Simulation summary

- [Sr(NH2OH)(OH)(H2O)6]⁺(aq), dodecahedral, singlet, ligand bound by 1 amine N, protonated at O on N; ligand, in any protonation state: hydroxylamine: ωB97M-V/SMD//B3LYP-D4 with no outer waters Sr partial atomic charge (IAO) 1.78 e, IAO charge on the NH2OH ligand -0.14 e, IAO charge per coordinated H2O (avg.) 0.02 e, hydroxide ligand IAO charge -0.79 e, most positive IAO partial charge among the hydrogen atoms 0.423 e